First-principles data

Within HSE06 ΔSCF on r²SCAN geometries, a Ga atom (neighbours O at 1.73, 1.79 and 1.81 Å; nearest metal Ga at 2.96 Å; 2.45 Å from the defect) at an O vacancy (charge +2; the missing O was bonded to 1 In and 1 Ga; nearest metals In at 2.4 Å, Ga at 2.5 Å, In at 3.0 Å, Ga at 3.3 Å and Zn at 3.3 Å) in low-density a-InGaZnO4 model with ρ = 4.75 g·cm⁻³ (remark: not checked against measurements; a learned potential made the glass; includes a lasting rearrangement of the glass; without the cell's charged background, about 0.2 eV higher per unit of positive charge) is found to have a core-electron binding energy shift ΔCEBE of Ga 2p from the Ga mean in the defect-free film of 1.19 eV.